DFT results

Q: What does r2SCAN give for Cd₂Sn₂Sb₃N(100) surface in C2?
A: The γ_surf is 0.41 J/m².

Task: estimate the r2SCAN+rVV10 result for 4H SiC (0001)B on a cubic GaN (111)A substrate.
Answer: shortest distance across the interface 1.94 angstrom

Q: What does r2SCAN+rVV10 give for tetragonal zirconia-type HfO₂ (001) with an Ir (001) overlayer (remark: this method failed a lab check: a work of adhesion's change between two substrates)?
A: The work of separation is 1.82 J/m², the work of adhesion (capped at twice the metal surface energy) is 1.82 J/m² and the Young's contact angle is 119 deg.

Q: What does r2SCAN give for amorphous SiO₂/HfO₂ with a dipole layer of Yb oxide (remark: a learned potential made the glass)?
A: The threshold voltage shift is -0.272 V, the additional thickness is 2.48 angstrom and the excess energy per cation over the crystalline oxide is 0.145 eV.

Q: What does r2SCAN+rVV10 with HSE06 band edges give for the Si₂N₂O (110)/TeO₃ (011̄2) heterointerface?
A: The valence-band offset (film minus the substrate) is 0.579 eV and the conduction-band offset (film minus the substrate) is 4.08 eV.

Task: estimate the r2SCAN+rVV10 result for Fm-3m CeO2(110) on F-43m GaAs(110).
Answer: work of separation 1.42 J/m², shortest distance across the interface 1.89 angstrom and potential step due to the interface dipole -1.62 eV

Q: What does r2SCAN+rVV10 give for ScCl₃ (0001) on a Si (111) substrate?
A: The shortest distance across the interface is 2.96 angstrom.

Task: estimate the r2SCAN+rVV10 result for the NiAl (110)/single-layer MoTe₂ contact.
Answer: unrelaxed work of separation W_sep 0.714 J/m², interlayer distance 2.68 angstrom, WF of the contact 4.89 eV and change in E_vac after adding the 2D layer -0.663 eV

Task: estimate the r2SCAN+rVV10 with HSE06 band edges result for the cubic PbTiO₃ (110)/cubic La₂O₃ (110) heterointerface.
Answer: valence-band offset (film minus the substrate) 0.435 eV and conduction-band offset (film minus the substrate) -1.77 eV

Q: What does r2SCAN+rVV10 with HSE06 band edges give for a film of Ag (110) on Ag₂BaS₂ (101̄1), lattice match 3 (remark: this method failed a lab check: a barrier's change between two metals on one substrate)?
A: The Schottky barrier to the conduction band is 0.576 eV and the Schottky barrier to the valence band is 1.41 eV.

Task: estimate the r2SCAN result for a 4H-SiC channel with a Si₀.₈Ti₀.₂O₂ dielectric (remark: a learned potential made the glass).
Answer: dielectric layer mass density 2.36 g/cc and ε∞ of the gate dielectric 2.44

Q: What does r2SCAN give for Ti₃La/HfO₂ (remark: a learned potential made the glass; this method failed a lab check: effective work function on HfO₂)?
A: The WF_eff is 3.34 eV.